Calculated properties

With r²SCAN+rVV10, we obtain for the reaction O-[C4H12NSi]* + Zr(NMe2)4 → O-Zr(NMe2)3* + [C4H12NSi]NMe2 (Zr(NMe2)4 = tetrakis(dimethylamido)zirconium) at a full inhibitor layer of bis(dimethylamino)dimethylsilane (bound by SiMe2(NMe2)2 + H* → SiC4H12N* + C2H7N; 2.1 per nm²) on amorphous SiO2 film surface with an areal OH density of 4.1/nm² (1.45 nm² cell) (remark: an unconfirmed saddle; one patch of a glass that a learned potential made; the slab has a lower form) a reacting Si-N distance at the transition state of 2.56 Å, a reacting Zr-O distance at the transition state of 2.86 Å, a reacting Si-O distance at the transition state of 1.75 Å and a reacting Zr-N distance at the transition state of 2.18 Å.
With r²SCAN+rVV10, we obtain for the reaction O-[C4H12NSi]* + Mo(NtBu)2(NMe2)2 → O-Mo(NtBu)2(NMe2)* + [C4H12NSi]NMe2 (Mo(NtBu)2(NMe2)2 = bis(tert-butylimido)bis(dimethylamido)molybdenum) at a full inhibitor layer of bis(dimethylamino)dimethylsilane (bound by SiMe2(NMe2)2 + H* → SiC4H12N* + C2H7N; 1.8 per nm²), less one molecule per cell, on amorphous Al2O3 film surface with an areal OH density of 7.2/nm² (1.11 nm² cell) (remark: an unconfirmed saddle; one patch of a glass that a learned potential made; other bonds change too; the slab has a lower form) a reacting Si-N distance at the transition state of 1.81 Å, a reacting Mo-O distance at the transition state of 1.97 Å, a reacting Si-O distance at the transition state of 2.49 Å and a reacting Mo-N distance at the transition state of 2.35 Å.
With r²SCAN+rVV10, we obtain for the reaction O-[C3H7Cl2Si]* + HfCp(NMe2)3 → O-Hf(C5H5)(NMe2)2* + [C3H7Cl2Si]NMe2* (HfCp(NMe2)3 = (cyclopentadienyl)tris(dimethylamido)hafnium) at a full inhibitor layer of trichloro(propyl)silane (bound by Si(nPr)Cl3 + H* → SiC3H7Cl2* + HCl; 2.5 per nm²), less one molecule per cell, on amorphous HfO2 film surface with an areal OH density of 6.7/nm² (1.19 nm² cell) (remark: one patch of a glass that a learned potential made) a reacting Si-N distance at the transition state of 1.83 Å, a reacting Hf-O distance at the transition state of 2.19 Å, a reacting Si-O distance at the transition state of 2.46 Å and a reacting Hf-N distance at the transition state of 2.51 Å.